Simulation summary

Task: estimate the rev-vdW-DF2 result for Rh(acac)(CO)2 on the Rh(211) surface with a preadsorbed H coverage of 11.2 nm⁻² (1.78 nm² cell, acac: acetylacetonate) (remark: this method missed its lab check on clean surfaces).
Answer: adsorption energy (negative values indicate binding) -3.01 eV